Simulation summary

| Compound | Space group | Case | Functional | Remark | Formation energy E_f [eV] |
|---|---|---|---|---|---|
| Hf1 S2 Se2 Sn1 | P2/m, #10 | neutral selenium vacancy, referenced to the elemental phases, 24 atoms per supercell, biaxial ε∥ = +0.5% in (100) | PET-MAD-S 1.6 (machine-learned potential) | doubtful: it includes the strain energy of another functional's geometry | 1.70 |